Calculated properties

amorphous B37Si32Y31 oxynitride with 50% N by r2SCAN+rVV10 (remark: a learned potential made the glass) => site-averaged B Born charge 1.98 e, site-averaged N Born charge -2.32 e, site-averaged O Born charge -2.05 e, site-averaged Si Born charge 3.19 e, site-averaged Y Born charge 3.70 e
amorphous Y50Ta34Al16 oxide by r2SCAN+rVV10 (remark: a learned potential made the glass) => density ρ 6.203 g cm⁻³, Young's modulus (Y) 111.360 GPa, avg. CN of cations 6.033, bond length averaged over all bonds 2.148 Å, formation energy E_f -3.487 eV per atom
glassy Ge49Te29Se22 by r2SCAN+rVV10 (remark: a learned potential made the glass; this method failed its lab check; its conductivities tend to be low) => κ_AF(100 K) 0.162 W/(m K), κ_AF(150 K) 0.171 W/(m K), κ_AF(200 K) 0.175 W/(m K), κ_AF(250 K) 0.177 W/(m K), κ_AF(400 K) 0.179 W/(m K), κ_AF(500 K) 0.180 W/(m K)
glassy Ge44Se56 by r2SCAN+rVV10 (remark: a learned potential made the glass) => electronic contribution to the dielectric constant 9.37, total static dielectric constant 17.6
glassy Hf0.83Al0.17O1.775N0.093 by r2SCAN+rVV10 (remark: a learned potential made the glass; this method failed its lab check; its conductivities tend to be low) => κ_AF(600 K) 1.01 W/(m K)
glassy Ge24As10Te42Se24 by r2SCAN+rVV10 (remark: a learned potential made the glass) => harmonic vibrational heat capacity per unit mass at 100 K 0.190 J/(g K), harmonic vibrational heat capacity per unit mass at 150 K 0.220 J/(g K), harmonic vibrational heat capacity per unit mass at 200 K 0.234 J/(g K), harmonic vibrational heat capacity per unit mass at 250 K 0.241 J/(g K), harmonic vibrational heat capacity per unit mass at 300 K 0.246 J/(g K), harmonic vibrational heat capacity per unit mass at 400 K 0.250 J/(g K)
glassy Ge32Si33S35 by r2SCAN+rVV10 (remark: a learned potential made the glass; this method failed its lab check; its conductivities tend to be low) => κ_AF(600 K) 0.308 W/(m K)
glassy Ga5Sb57Se38 by r2SCAN+rVV10 (remark: a learned potential made the glass) => density ρ 5.57 g cm⁻³
glassy Al40O60 (at.%), magnesium interstitial defect by HSE06 (remark: this method missed its lab check; a learned potential made the glass) => standard deviation of the site distribution of vertical levels for the +1 to +2 transition, referenced to the valence band top 0.33 eV, standard deviation of the site distribution of vertical levels for the 0 to +1 transition, referenced to the valence band top 0.95 eV
glassy Ge8As8Sb5Se79 by r2SCAN with HSE06's shift (remark: a learned potential made the glass) => refractive index at a wavelength of 1550 nm 2.703
glassy Ge20As40Te40 (at.%) by r2SCAN+rVV10 (remark: a learned potential made the glass; this method failed its lab check; its conductivities tend to be low) => κ_AF(100 K) 0.125 W/(m K), κ_AF(150 K) 0.131 W/(m K), κ_AF(200 K) 0.134 W/(m K), κ_AF(250 K) 0.135 W/(m K), κ_AF(400 K) 0.136 W/(m K), κ_AF(500 K) 0.137 W/(m K)
glassy Ge23Te9.2S67.8 by r2SCAN+D3 (remark: a learned potential made the glass) => calculated band gap E_g excluding band-tail states 2.023 eV
melt-quenched amorphous Ga0.48In0.28Sn0.24O1.62 by r2SCAN+rVV10 (remark: a learned potential made the glass; this method failed its lab check; its conductivities tend to be low) => diffuson thermal conductivity (Allen-Feldman) at 300 K 0.840 W/(m K), thermal diffusivity at 300 K 0.328 mm²/s
glassy (Ta2O5)0.46(SiO2)0.35(TiO2)0.19 by r2SCAN+rVV10 (remark: a learned potential made the glass) => site-averaged O Born charge -2.30 e, site-averaged Si Born charge 3.89 e, site-averaged Ta Born charge 5.98 e, site-averaged Ti Born charge 4.81 e
glassy (SiO2)0.7(ZnO)0.3 by r2SCAN+rVV10 (remark: a learned potential made the glass; this method failed its lab check; its conductivities tend to be low) => κ_AF(100 K) 0.389 W/(m K), κ_AF(150 K) 0.515 W/(m K), κ_AF(200 K) 0.602 W/(m K), κ_AF(250 K) 0.665 W/(m K), κ_AF(400 K) 0.779 W/(m K), κ_AF(500 K) 0.822 W/(m K)
glassy Si43N21H36 (at.%, 2.066 g/cc) by r²SCAN (remark: a learned potential made the glass) => static relative permittivity ε_r 7.811